Calculations on the aqueous cleavage of the Si-O bond of Si(OSi(OH)3)2F-OSi(OH)3 (a cluster model of SiO2) by water (3 further explicit waters, in pure water, associative path) with ωB97M-V/SMD//B3LYP-D4 (remark: this method missed its lab check) yield a ΔGRC relative to isolated reactants (T = 25 °C) of -3.8 kJ mol⁻¹, a Gibbs energy change from the separated reactants to the first intermediate (adduct) at 25 °C of 47.3 kJ mol⁻¹, a TS2 free energy referenced to the free reactants (H-transfer step, T = 25 °C) of 55.9 kJ mol⁻¹, a ΔG of the second intermediate vs. separated reactants (adduct, 25 °C) of 52.1 kJ mol⁻¹, a free energy of the third activated complex (H transfer) relative to the sum of the individual reactant free energies at 25 °C of 53.5 kJ mol⁻¹ and a Gibbs energy ΔG at 25 °C of the third intermediate (an adduct) referenced to infinitely separated reactants of 47.9 kJ mol⁻¹. With ωB97M-V/SMD//B3LYP-D4, we obtain for wet-chemical Si-H bond oxidation by aqueous H2O2 in a Si(SiH3)3-H cluster representing silicon (extra explicit H2O: 3, etchant: 1 mol/L, reaction type: multistep oxidation) (remark: this method missed its lab check) a ΔGRC relative to isolated reactants (T = 25 °C) of 28.2 kJ mol⁻¹, a relative Gibbs free energy of TS1 (Si-O bond forming and 2 H transfers, 25 °C, separated reactants set to zero) of 115.3 kJ mol⁻¹, a ΔG of the adduct intermediate with respect to the separate reactants at 25 °C of 113.8 kJ mol⁻¹, a Gibbs free energy change from the free reactants to the second transition state (H–O bond forms as the Si–H and O–O bonds break) at 25 °C of 152.0 kJ mol⁻¹ and a G(product complex) − G(separated reactants) at 25 °C of -376.8 kJ mol⁻¹. Calculations on aqueous-phase rupture of the Sn–N linkage in Sn(OH)3-NHSn(OH)3, a molecular model of surface-oxidised tin nitride, by HF together with H3O⁺ (microsolvated by 3 additional H2O, c(preassociated etchant) = 1 mol/L, entering ligand first adds to the metal center) with ωB97M-V/SMD//B3LYP-D4 (remark: this method missed its lab check; includes the metal's uptake of water; the metal may hold too few waters; forms with a further bridge, which can be much lower, were left out) yield a ΔGRC relative to isolated reactants (T = 25 °C) of -111.9 kJ mol⁻¹, a G_rel of the 1st TS (forming Sn–F bond, 25 °C, zero at separated reactants) of -97.6 kJ mol⁻¹, a Gibbs energy with respect to the infinitely separated reactants of the intermediate with the bond intact and a new group other than water coordinated to the metal at 25 °C of -167.8 kJ mol⁻¹, a Gibbs free energy of TS2 (Sn–N bond cleavage) relative to the separated reactants at 25 °C of -86.4 kJ mol⁻¹ and a G(product complex) − G(separated reactants) at 25 °C of -165.7 kJ mol⁻¹. Calculations on B–O bond cleavage in B(OH)F-OSi(OH)3 (a borosilicate glass cluster model) by OH⁻ in aqueous solution (with 3 extra explicit water molecules and 1 M etchant, via an associative route) with ωB97M-V/C-PCM//B3LYP-D4 (remark: this method missed its lab check) yield a ΔGRC relative to isolated reactants (T = 25 °C) of -38.7 kJ mol⁻¹, a Gibbs free energy of the first transition state (B-O bond formation and H transfer) relative to the separated reactants at 25 °C of -18.6 kJ mol⁻¹, a ΔG of the adduct intermediate with respect to the separate reactants at 25 °C of -76.7 kJ mol⁻¹, a Gibbs free energy of TS2 (B–O bond cleavage) relative to the separated reactants at 25 °C of -11.7 kJ mol⁻¹ and a G(product complex) − G(separated reactants) at 25 °C of -66.8 kJ mol⁻¹. With r2SCAN-D4/SMD//B3LYP-D4, we obtain for H3O⁺-assisted hydrolysis of In(OH)2(H2O)–AsH2 (a cluster mimicking InAs) at the In–As bond in water (reactants plus 3 explicit H2O, etchant conc. 1 M, hydrolysis route) (remark: this method missed its lab check; includes the metal's uptake of water; the metal may hold too few waters) a ΔGRC relative to isolated reactants (T = 25 °C) of -44.0 kJ mol⁻¹, a Gibbs energy of the first transition state relative to the separated reactants (3 H transfers, 25 °C) of 48.3 kJ/mol, a G(intermediate) − G(separated reactants) at 25 °C (bond intact, no new metal-bound group other than water) of 5.2 kJ mol⁻¹, a Gibbs free energy of TS2 (In–As bond cleavage) relative to the separated reactants at 25 °C of 23.4 kJ mol⁻¹ and a G(product complex) − G(separated reactants) at 25 °C of 13.5 kJ mol⁻¹. Calculations on the HF-assisted SiF3-NHSiH3 + H2O reaction (aqueous Si–N cleavage, silicon nitride cluster model) (with 3 extra explicit water molecules and 1 M etchant, via an associative route) with DLPNO-CCSD(T)/CBS//B3LYP-D4 plus ωB97M-V/SMD solvation (remark: this method missed its lab check) yield a ΔGRC relative to isolated reactants (T = 25 °C) of 34.1 kJ mol⁻¹, a Gibbs energy change from the separated reactants to the first intermediate (adduct) at 25 °C of 32.7 kJ mol⁻¹, a free energy of the second transition state (4 hydrogen transfers) with respect to the isolated reactants at 25 °C of 39.0 kJ mol⁻¹, a ΔG of the second intermediate vs. separated reactants (adduct, 25 °C) of -4.2 kJ mol⁻¹ and a G(product complex) − G(separated reactants) at 25 °C of -31.2 kJ mol⁻¹. Calculations on H3PO4 attack on an InCl2(H2O)-AsH2 cluster representing InAs with In–As bond rupture in aqueous medium (3 extra explicit H2O, [etchant] = 1 M, incoming ligand coordinates to the metal first) with LC-ωPBE-D3(BJ)/SMD//B3LYP-D4 (remark: this method missed its lab check; includes the metal's uptake of water; the metal may hold too few waters) yield a ΔGRC relative to isolated reactants (T = 25 °C) of 12.9 kJ mol⁻¹, a G_rel of the 1st TS (forming In–O bond, 25 °C, zero at separated reactants) of 26.5 kJ mol⁻¹, a Gibbs free energy at 25 °C of intermediate Int1 (after the metal binds a new ligand other than water, before bond cleavage) referenced to the infinitely separated reactants of -5.7 kJ mol⁻¹, a TS2 free energy referenced to the free reactants (H-transfer step, T = 25 °C) of 41.1 kJ mol⁻¹, a relative Gibbs energy ΔG of INT2 (bond uncleaved, incoming non-water group bound to the metal, 25 °C, separated reactants as zero) of -12.0 kJ mol⁻¹ and a free energy of the third transition state (In-As bond breaking) with respect to the isolated reactants at 25 °C of 16.1 kJ mol⁻¹. With LC-ωPBE-D3(BJ)/SMD//B3LYP-D4, we obtain for the aqueous cleavage of the Ge-N bond of Ge(OH)3-NHGeH3 (a cluster model of germanium oxynitride) by HF (with 3 extra explicit water molecules and 1 M etchant, via an associative route) (remark: this method missed its lab check) a ΔGRC relative to isolated reactants (T = 25 °C) of 4.8 kJ mol⁻¹, a G_rel of the 1st TS (forming Ge–F bond, 25 °C, zero at separated reactants) of 15.3 kJ mol⁻¹, a ΔG of the adduct intermediate with respect to the separate reactants at 25 °C of -28.8 kJ mol⁻¹, a Gibbs free energy of TS2 (Ge–N bond cleavage) relative to the separated reactants at 25 °C of 13.5 kJ mol⁻¹ and a G(product complex) − G(separated reactants) at 25 °C of -35.5 kJ mol⁻¹. With LC-ωPBE-D3(BJ)/SMD//B3LYP-D4, we obtain for H3O⁺-assisted hydrolysis of SiF3–OSi(OSiH3)3 (a cluster mimicking SiO2) at the Si–O bond in water (with 3 extra explicit water molecules and 1 M etchant, via an associative route) (remark: this method missed its lab check; probably too high, as the hydronium must stay beside the bond) a ΔGRC relative to isolated reactants (T = 25 °C) of 41.1 kJ mol⁻¹, a G_rel of the 1st TS (forming Si–O bond, 25 °C, zero at separated reactants) of 61.6 kJ mol⁻¹, a Gibbs energy change from the separated reactants to the first intermediate (adduct) at 25 °C of 48.4 kJ mol⁻¹, a ΔG of the second intermediate vs. separated reactants (adduct, 25 °C) of 55.2 kJ mol⁻¹, a free energy of the third activated complex (H transfer) relative to the sum of the individual reactant free energies at 25 °C of 59.6 kJ mol⁻¹ and a Gibbs energy ΔG at 25 °C of the third intermediate (an adduct) referenced to infinitely separated reactants of 53.8 kJ mol⁻¹. With ωB97M-V/SMD//B3LYP-D4, we obtain for H3PO4 attack on an In(OH)F(H2O)-OIn(OH)2(H2O) cluster representing In2O3 with In–O bond rupture in aqueous medium (3 extra explicit H2O, [etchant] = 1 M, incoming ligand coordinates to the metal first) (remark: this method missed its lab check; includes the metal's uptake of water; the metal may hold too few waters; forms with a further bridge, which can be much lower, were left out) a ΔGRC relative to isolated reactants (T = 25 °C) of -78.7 kJ mol⁻¹, a G_rel of the 1st TS (forming In–O bond, 25 °C, zero at separated reactants) of -68.4 kJ mol⁻¹, a Gibbs energy with respect to the infinitely separated reactants of the intermediate with the bond intact and a new group other than water coordinated to the metal at 25 °C of -117.7 kJ mol⁻¹, a Gibbs free energy of TS2 (In–O bond cleavage) relative to the separated reactants at 25 °C of -70.8 kJ mol⁻¹ and a G(product complex) − G(separated reactants) at 25 °C of -77.6 kJ mol⁻¹. Calculations on HF attack on a Si(OSiH3)(OH)2-OSiH3 cluster representing SiO2 with Si–O bond rupture in aqueous medium (with 6 extra explicit water molecules and 1 M etchant, via an associative route) with r2SCAN-D4/SMD//B3LYP-D4 (remark: this method missed its lab check) yield a ΔGRC relative to isolated reactants (T = 25 °C) of 10.3 kJ mol⁻¹, a G_rel of the 1st TS (forming Si–F bond, 25 °C, zero at separated reactants) of 52.1 kJ mol⁻¹, a Gibbs energy change from the separated reactants to the first intermediate (adduct) at 25 °C of 32.6 kJ mol⁻¹, a free energy of the second transition state (2 hydrogen transfers) with respect to the isolated reactants at 25 °C of 33.6 kJ mol⁻¹, a ΔG of the second intermediate vs. separated reactants (adduct, 25 °C) of 37.0 kJ mol⁻¹ and a G(product complex) − G(separated reactants) at 25 °C of 13.2 kJ mol⁻¹. With PBE0-D3(BJ)/SMD//B3LYP-D4, we obtain for Si–O bond cleavage in Si(OSiH3)F2-OSiH3 (SiO2 cluster model) by HF with acetic acid in aqueous solution (extra explicit H2O: 3, etchant: 1 mol/L, preassociated, mechanism: associative) (remark: this method missed its lab check) a ΔGRC relative to isolated reactants (T = 25 °C) of 28.4 kJ mol⁻¹, a G_rel of the 1st TS (forming Si–F bond, 25 °C, zero at separated reactants) of 43.7 kJ mol⁻¹, a ΔG of the adduct intermediate with respect to the separate reactants at 25 °C of 17.4 kJ mol⁻¹ and a G(product complex) − G(separated reactants) at 25 °C of 40.7 kJ mol⁻¹. Calculations on HF-induced Si–Si bond scission in the silicon model cluster SiH2(SiH3)–SiH3 in the aqueous phase (direct mechanism with no adduct intermediate, 3 additional explicit waters, etchant concentration 1 mol/L) with r2SCAN-D4/SMD//B3LYP-D4 (remark: this method missed its lab check) yield a ΔGRC relative to isolated reactants (T = 25 °C) of 28.3 kJ mol⁻¹, a ΔGTS vs. isolated reactants (Si–F formation + Si–Si scission + 3 H transfers, T = 25 °C) of 103.5 kJ mol⁻¹ and a G(product complex) − G(separated reactants) at 25 °C of -33.4 kJ mol⁻¹. With r2SCAN-D4/SMD//B3LYP-D4, we obtain for the aqueous cleavage of the Si-O bond of Si(OH)F2-OSiH3 (a cluster model of SiO2) by H2O2 (keeping its O-O bond) (3 further explicit waters, etchant at 1 mol/L, associative path) (remark: this method missed its lab check) a ΔGRC relative to isolated reactants (T = 25 °C) of 17.1 kJ mol⁻¹, a Gibbs free energy of the first transition state (Si-O bond formation and H transfer) relative to the separated reactants at 25 °C of 32.4 kJ mol⁻¹, a Gibbs energy change from the separated reactants to the first intermediate (adduct) at 25 °C of 30.0 kJ mol⁻¹, a TS2 free energy referenced to the free reactants (H-transfer step, T = 25 °C) of 52.8 kJ mol⁻¹, a ΔG of the second intermediate vs. separated reactants (adduct, 25 °C) of 56.9 kJ mol⁻¹ and a free energy of the third transition state (Si-O bond breaking) with respect to the isolated reactants at 25 °C of 61.8 kJ mol⁻¹. With PBE0-D3(BJ)/SMD//B3LYP-D4, we obtain for the cleavage of the Si(OH)2-Si backbond by HF2⁻ in water on an edge of the H-capped Si10 cage model of Si(100) (with 3 extra explicit water molecules and 1 M etchant, via an associative route) (remark: this method missed its lab check) a ΔGRC relative to isolated reactants (T = 25 °C) of 4.9 kJ mol⁻¹, a Gibbs free energy of the first transition state (Si-F bond formation and H transfer) relative to the separated reactants at 25 °C of 54.0 kJ mol⁻¹, a Gibbs energy change from the separated reactants to the first intermediate (adduct) at 25 °C of 35.3 kJ mol⁻¹, a Gibbs free energy of TS2 (Si–Si bond cleavage) relative to the separated reactants at 25 °C of 38.3 kJ mol⁻¹, a ΔG(IM2) relative to isolated reactants (bond cleaved, new group on central atom, T = 25 °C) of 25.1 kJ mol⁻¹ and a Gibbs free energy change at 25 °C from the separated reactants to the third transition state (3 H transfers) of 30.2 kJ mol⁻¹. Calculations on the aqueous cleavage of the Si-Si bond of Si(AsH2)(SiH3)(OH)-SiH3 (a cluster model of silicon with arsenic) by HF2⁻ (3 further explicit waters, etchant at 1 mol/L, associative path) with ωB97M-V/C-PCM//B3LYP-D4 (remark: this method missed its lab check) yield a ΔGRC relative to isolated reactants (T = 25 °C) of 22.7 kJ mol⁻¹, a G_rel of the 1st TS (forming Si–F bond, 25 °C, zero at separated reactants) of 48.0 kJ mol⁻¹, a Gibbs energy change from the separated reactants to the first intermediate (adduct) at 25 °C of 30.8 kJ mol⁻¹, a Gibbs free energy of TS2 (Si–Si bond cleavage) relative to the separated reactants at 25 °C of 71.5 kJ mol⁻¹, a ΔG(IM2) relative to isolated reactants (bond cleaved, new group on central atom, T = 25 °C) of 58.0 kJ mol⁻¹ and a G(product complex) − G(separated reactants) at 25 °C of -97.2 kJ mol⁻¹. Calculations on Ge-Ge bond cleavage in GeH(GeH3)F-GeH3 (a cluster model of germanium) by OH⁻ in aqueous solution (with 3 extra explicit water molecules and 1 M etchant, via an associative route) with r2SCAN-D4/SMD//B3LYP-D4 (remark: this method missed its lab check) yield a ΔGRC relative to isolated reactants (T = 25 °C) of 22.4 kJ mol⁻¹, a Gibbs energy change from the separated reactants to the first intermediate (adduct) at 25 °C of -2.3 kJ mol⁻¹, a ΔG(IM2) relative to isolated reactants (bond cleaved, new group on central atom, T = 25 °C) of 55.9 kJ mol⁻¹, a free energy of the third activated complex (H transfer) relative to the sum of the individual reactant free energies at 25 °C of 67.1 kJ mol⁻¹ and a G(product complex) − G(separated reactants) at 25 °C of -8.9 kJ mol⁻¹. Calculations on H3O⁺-assisted hydrolysis of Ga(OH)2(H2O)–PH2 (a cluster mimicking GaP) at the Ga–P bond in water (reactants plus 6 explicit H2O, etchant conc. 1 M, hydrolysis route) with PBE0-D3(BJ)/SMD//B3LYP-D4 (remark: this method missed its lab check; includes the metal's uptake of water; the metal may hold too few waters) yield a ΔGRC relative to isolated reactants (T = 25 °C) of -38.6 kJ mol⁻¹, a Gibbs energy of the first transition state relative to the separated reactants (2 H transfers, 25 °C) of 21.2 kJ/mol, a G(intermediate) − G(separated reactants) at 25 °C (bond intact, no new metal-bound group other than water) of -11.5 kJ mol⁻¹ and a G(product complex) − G(separated reactants) at 25 °C of -27.3 kJ mol⁻¹. With ωB97M-V/C-PCM//B3LYP-D4, we obtain for HCl attack on a ZrF3-OZr(OH)3 cluster representing ZrO2 with Zr–O bond rupture in aqueous medium (microsolvated by 3 additional H2O, c(preassociated etchant) = 1 mol/L, entering ligand first adds to the metal center) (remark: this method missed its lab check; includes the metal's uptake of water; the metal may hold too few waters; forms with a further bridge, which can be much lower, were left out) a ΔGRC relative to isolated reactants (T = 25 °C) of -128.1 kJ mol⁻¹, a G_rel of the 1st TS (forming Zr–Cl bond, 25 °C, zero at separated reactants) of -107.8 kJ mol⁻¹, a Gibbs energy with respect to the infinitely separated reactants of the intermediate with the bond intact and a new group other than water coordinated to the metal at 25 °C of -185.7 kJ mol⁻¹, a Gibbs free energy of TS2 (Zr–O bond cleavage) relative to the separated reactants at 25 °C of -121.4 kJ mol⁻¹ and a G(product complex) − G(separated reactants) at 25 °C of -137.7 kJ mol⁻¹. Calculations on the aqueous cleavage of the Si-N bond of Si(NH2)3-NHSi(NH2)3 (a cluster model of silicon nitride) by OH⁻ (3 further explicit waters, etchant at 1 mol/L, associative path) with r2SCAN-D4/SMD//B3LYP-D4 (remark: this method missed its lab check) yield a ΔGRC relative to isolated reactants (T = 25 °C) of 18.8 kJ mol⁻¹, a G_rel of the 1st TS (forming Si–O bond, 25 °C, zero at separated reactants) of 66.9 kJ mol⁻¹, a Gibbs energy change from the separated reactants to the first intermediate (adduct) at 25 °C of 38.3 kJ mol⁻¹, a ΔG of the second intermediate vs. separated reactants (adduct, 25 °C) of 13.2 kJ mol⁻¹, a free energy of the third activated complex (H transfer) relative to the sum of the individual reactant free energies at 25 °C of 42.9 kJ mol⁻¹ and a Gibbs energy ΔG at 25 °C of the third intermediate (an adduct) referenced to infinitely separated reactants of 48.3 kJ mol⁻¹. Calculations on HF-induced Si–Si bond scission in the silicon model cluster Si(SiH3)2(OH)–SiH3 in the aqueous phase (with 3 extra explicit water molecules and 1 M etchant, via an associative route) with r2SCAN-D4/SMD//B3LYP-D4 (remark: this method missed its lab check) yield a ΔGRC relative to isolated reactants (T = 25 °C) of 15.0 kJ mol⁻¹, a relative Gibbs free energy of TS1 (Si-F bond forming and 2 H transfers, 25 °C, separated reactants set to zero) of 59.2 kJ mol⁻¹, a ΔG of the adduct intermediate with respect to the separate reactants at 25 °C of 61.4 kJ mol⁻¹, a G(TS2) − G(separated reactants) for Si–Si breaking with 2 H transfers at 25 °C of 93.0 kJ mol⁻¹ and a G(product complex) − G(separated reactants) at 25 °C of -72.6 kJ mol⁻¹. With PBE0-D3(BJ)/SMD//B3LYP-D4, we obtain for the aqueous oxidation of the Si-B bond of Si(OH)3-BH3⁻ (a cluster model of boron-doped silicon) by peracetic acid (one-step oxidation, [etchant] = 1 M, 3 extra explicit H2O) (remark: this method missed its lab check) a ΔGRC relative to isolated reactants (T = 25 °C) of 12.9 kJ mol⁻¹, a free energy of activation (ΔG‡) measured from the separate reactants for rupture of the Si-B and O-O bonds to give new Si-O and B-O bonds at 25 °C of 87.9 kJ mol⁻¹ and a G(product complex) − G(separated reactants) at 25 °C of -477.6 kJ mol⁻¹. With ωB97M-V/SMD//B3LYP-D4, we obtain for the aqueous cleavage of the Si-Si bond of SiH2(OH)-SiH2CH3 (a cluster model of carbon-doped silicon) by HF2⁻ (with 3 extra explicit water molecules and 1 M etchant, via an associative route) (remark: this method missed its lab check) a ΔGRC relative to isolated reactants (T = 25 °C) of 19.8 kJ mol⁻¹, a G_rel of the 1st TS (forming Si–F bond, 25 °C, zero at separated reactants) of 59.8 kJ mol⁻¹, a ΔG of the adduct intermediate with respect to the separate reactants at 25 °C of 33.1 kJ mol⁻¹, a G(TS2) − G(separated reactants) for Si–Si breaking with 2 H transfers at 25 °C of 89.5 kJ mol⁻¹ and a G(product complex) − G(separated reactants) at 25 °C of -116.3 kJ mol⁻¹. With DLPNO-CCSD(T)/CBS//B3LYP-D4 plus ωB97M-V/SMD solvation, we obtain for the aqueous reaction of water with the SiO2 model cluster Si(OH)3-OSi(OH)3 that breaks the Si–O bond (1 further explicit water, in pure water, associative path) (remark: this method missed its lab check) a ΔGRC relative to isolated reactants (T = 25 °C) of 5.4 kJ mol⁻¹, a G_rel of the 1st TS (forming Si–O bond, 25 °C, zero at separated reactants) of 64.4 kJ mol⁻¹, a ΔG of the adduct intermediate with respect to the separate reactants at 25 °C of 64.7 kJ mol⁻¹, a free energy at 25 °C of the transition state TS2 for Si–O cleavage with 2-fold H transfer relative to the reactants at infinite separation of 117.2 kJ mol⁻¹ and a G(product complex) − G(separated reactants) at 25 °C of 24.3 kJ mol⁻¹.